First-principles data

non-crystalline SiGeAlOx (Si:Ge:Al = 68:17:15)
functional: r2SCAN with HSE06's shift
remark: a learned potential made the glass
calculated Tauc band gap: 6.076 eV
refractive index n at λ = 633 nm: 1.495

amorphous Pb40Te60 oxide
functional: r2SCAN with HSE06's shift
remark: a learned potential made the glass
calculated Tauc band gap: 3.554 eV
refractive index n at λ = 633 nm: 2.266

non-crystalline Ge–Sb–Te (14 at.% Ge, 33 at.% Sb and 53 at.% Te)
functional: r2SCAN with HSE06's shift
remark: a learned potential made the glass; this method failed a lab check: Tauc gap, between like materials
calculated Tauc band gap: 0.546 eV

non-crystalline Al-Si-O-N (cation ratio Al:Si = 65:35, N/(N+O) = 0.2)
functional: r2SCAN with HSE06's shift
remark: a learned potential made the glass
calculated Tauc band gap: 5.592 eV
refractive index n at λ = 633 nm: 1.723

amorphous Nb58Zr42 oxide
functional: r2SCAN with HSE06's shift
remark: a learned potential made the glass
calculated Tauc band gap: 4.329 eV
refractive index n at λ = 633 nm: 2.177

non-crystalline Si-Ca-O-N (cation ratio Si:Ca = 78:22, N/(N+O) = 0.65)
functional: r2SCAN with HSE06's shift
remark: a learned potential made the glass
calculated Tauc band gap: 4.717 eV
refractive index n at λ = 633 nm: 1.890

non-crystalline ZrTiScHfOx (Zr:Ti:Sc:Hf = 43:24:19:14)
functional: r2SCAN with HSE06's shift
remark: a learned potential made the glass
calculated Tauc band gap: 4.411 eV
refractive index n at λ = 633 nm: 2.206

non-crystalline B-Si-O-N (cation ratio B:Si = 50:50, N/(N+O) = 0.23)
functional: r2SCAN with HSE06's shift
remark: a learned potential made the glass
calculated Tauc band gap: 5.876 eV
refractive index n at λ = 633 nm: 1.572